DD-PBE0 on HSE06 geometries gives an Os-on-Zn substitution in wurtzite zinc(II) oxide [P63mc, no. 186] (charge +3, spin 1/2, about Cs symmetry, nucleus: Zn with 4 O at 1.95 to 2.08 Å, 3.43 Å from the atom with the most spin) a CQ(⁶⁷Zn) of 15.0 MHz and an atomic spin population (Voronoi partitioning) of 0.006 electrons. HSE06 predicts that Y on Al's site next to a vacancy of O in α-Al2O3 [R-3c] (in its lowest form at each charge) (remark: not checked against measurements) has a relaxation volume in charge state +2 with the Fermi level at the valence band maximum of 12.5 Å³, a V_rel (q = +2, EF = CBM) of 28.9 Å³, a strain derivative of the defect formation energy, dE_f/dε, for biaxial tension in the (001) plane, q = +2, EF at the VBM of -59 meV/%, a lowest slope of formation energy vs. tensile strain among defect orientations, uniaxial stress along [100], charge +2, Fermi level at the valence band maximum of -43 meV/% and a maximum strain derivative of the defect formation energy over orientations, uniaxial tension along [100], charge state +2, Fermi level at the VBM of 3 meV/%.